Q: What does r2SCAN+rVV10 give for the band of the symmetric Ge-H stretch of GeH3 bonded to Ge (2 modes per cell) at the reacting site after the step Ge2H6(g) → GeH3* + GeH3* (at neighbouring atoms of two dimers in one row (bare Ge and bare Ge)) on Si(001)-(2×1) slab with the remaining surface sites passivated by hydrogen (A_cell = 2.4 nm²) (remark: the product may have lower forms)?
A: The lowest harmonic normal-mode frequency within the band is 2117 cm⁻¹ and the highest harmonic frequency in the band is 2124 cm⁻¹.

Q: What does r2SCAN+rVV10 give for the band of the umbrella of CH3 bonded to Si (3 modes per cell) at the reacting site after the step O-H* + SiMe3Cl → O-SiMe3* + HCl on OH-terminated amorphous SiO2 (4.1 OH nm⁻²) (A_cell = 1.5 nm²) (remark: such values missed their lab check in r2SCAN+rVV10; one small patch, and a learned potential made the glass; the product may have lower forms)?
A: The lowest harmonic normal-mode frequency within the band is 1258 cm⁻¹, the highest harmonic frequency in the band is 1280 cm⁻¹, the harmonic wavenumber for polarization perpendicular to the surface is 1272 cm⁻¹ and the harmonic frequency for in-plane polarization is 1266 cm⁻¹.